Simulation summary

Task: estimate the r2SCAN result for Pca2₁ HfO2 with 6.25% Sc on cation sites, compensated by vacancies on 1.56% of O sites ((001)-oriented film at -2% biaxial strain, single Hf30Sc2O63 special quasirandom structure) (remark: not checked against measurements).
Answer: mean static dielectric constant at fixed strain 19.9, low-frequency dielectric constant along the growth direction at constant strain 21.4, average high-frequency dielectric constant ε_∞ 4.69, ε_11^S (static, a = long axis) 17.7, static relative permittivity ε_r along the b axis at constant strain 20.6 and static dielectric constant parallel to the polarization axis c at constant strain 21.4